First-principles data

formula & space group & case & method & remark & result \\
\hline
rock-salt scandium monosulphide & - & (110) surface, thickness t = 3.6 Å & r2SCAN+rVV10 & doubtful: it includes the strain energy of another functional's geometry & surface formation energy 1.3 J/m² \\
Na2H6SeSO10 & P1 & Pb_Na (site 1 of 2), 1 of 4 replaced & PBEsol+D3(BJ) & - & M_tot per cell 1 Bohr magnetons; largest atomic spin magnetic moment 0.368 Bohr magnetons \\
MnFeNi2 & Pmmm & (110) surface, 8.3 Å film & WC & - & net spin moment 2.0 μB/atom \\
CrTiC2 & R-3m & - & SevenNet-l3i5 (machine-learned potential) & - & formation energy per atom -0.4 eV per atom \\
ZrHf6C4N3 & R3m & B_C (site 1 of 4), doped with 25% boron & r2SCAN & - & DOS near EF (about ±0.4 eV) 0.236 states/eV per atom \\
C16 NiZr2 & - & (101) surface, thickness t = 10.0 Å & r2SCAN & - & surface formation energy 1.9 J/m² \\
Ta2Ag2S3Te3 & Amm2 & - & PBE & - & lattice parameter along the a axis 8.397 Å; lattice parameter b 3.556 Å; unit cell dimension c 15.09 Å \\
HfZrO4 & I41/a & neutral Zr vacancy, 24-atom cell & PBEsol & doubtful: the cell isn't fully relaxed & M_tot per cell 4.001 Bohr magnetons; largest atomic spin magnetic moment 0.596 Bohr magnetons \\
RuHfSr2O6 & I4/m & K_Sr, 1 of 6 replaced & r2SCAN & doubtful: it includes the strain energy of another functional's geometry & substitutional energy 2.7 eV \\
GeSi11 & Pmm2 & H_i[0], Si-rich environment, 24 atoms per supercell & LDA & doubtful: it includes the strain energy of another functional's geometry & E_form 1.0 eV \\
ZnI2O6 & P3 & - & PBEsol+D3 & - & average electron effective mass 0.78 m0 \\
beta-trilithium antimonide & - & - & PBEsol & doubtful: it includes the strain energy of another functional's geometry & formation energy per atom -0.7 eV per atom \\
SnZrS2Se2 & P2/m & ultrathin sheet, N = 3 layers & PBE+rVV10L & doubtful & DOS near EF (about ±0.2 eV) 0.158 states/eV per atom \\
manganese aluminium boride MAB phase & Cmmm & Ni_Mn, 1 of 10 replaced & PET-OMat-S (machine-learned potential) & - & substitutional energy 0.9 eV \\
CuIr & R-3m & (11-20) surface, thickness t = 8.0 Å & PBEsol & - & DOS near EF (about ±0.2 eV) 1.224 states/eV per atom \\
Li3Ag3Sn2 & Pmmm & - & PBEsol & - & lattice parameter along the a axis 4.139 Å; lattice parameter b 4.239 Å; unit cell dimension c 7.965 Å \\
FePtSi4 & R-3m & (11-20) surface, 3.8 Å film & PBEsol & doubtful & DOS near EF (about ±0.2 eV) 0.557 states/eV per atom \\
TiBiO3 & P4mm & - & PBEsol & - & cell volume per atom 13 Å³ per atom \\
Ga4SeS2Te3 & Cm & - & PBE+D3(BJ) & - & average bond length from Se to its 3 closest atoms 2.516 Å; average bond length from S to its 3 closest atoms 2.562 Å \\
caesium aluminate & Fd-3m & V_Al[0], 32-atom supercell, elemental reference states & PBE & - & E_form 12.4 eV \\
Al4Sr & I4/mmm & Zr_Sr, 1 of 5 replaced & PBE & - & DOS near EF (about ±0.4 eV) 0.438 states/eV per atom \\
BaClBr & P4/nmm & (100) surface, thickness t = 12.3 Å & SCAN & - & electron affinity 2.4 eV \\
MoCr2Si & Ama2 & - & r2SCAN & doubtful: it includes the strain energy of another functional's geometry & mixing enthalpy with respect to Pm-3n Cr3Si and Pm-3n Mo3Si 61.87 meV atom⁻¹ \\
TiGeSi2N4O2 & P1 & - & PBE & - & average electron effective mass 2.00 m0 \\
rhenium ditelluride & Pa-3 & (001) surface, thickness t = 6.5 Å & optB88-vdW & doubtful: it includes the strain energy of another functional's geometry & surface formation energy 0.4 J/m² \\
SnAsSe3 & - & ultrathin sheet & HSE06 & - & IP 5.4 eV \\
AlIn6 & C2/m & (001) surface, thickness t = 9.4 Å & PBE & - & electron work function 3.9 eV \\
GaInSb2 & P3m1 & - & PBE & - & formation energy per atom -0.1 eV per atom \\
SnZrS4 & Imma & - & PBE & - & directional harmonic mean hole mass ⟨1/mh*⟩⁻¹ 0.624 m0 \\
Ge2SbAsTe5 & P3m1 & As_Ge[0] (site 2 of 2), 36-atom supercell, elemental reference states & rev-vdW-DF2 & - & E_form 0.7 eV \\
SnTiZrSe6 & Cm & ultrathin sheet, 1-layer-thick film & PBE+D3(BJ) & - & IP 5.6 eV \\
Ge5Si9 & R3m & Bi_Ge (site 3 of 5), doped with 20% bismuth & SCAN & - & calculated E_LUMO − E_HOMO 0.000 eV \\